{"compound": "CF4 on amorphous SiO2 with 4.1 Si-CH3 groups/nm²", "system": "non-dissociative adsorption, θ = 0.69 nm⁻²", "method": "r2SCAN+rVV10", "remark": "not checked against measurements; one small patch, and a learned potential made the glass", "adsorbate binding energy E_b (more negative = stronger binding) [eV]": -0.33}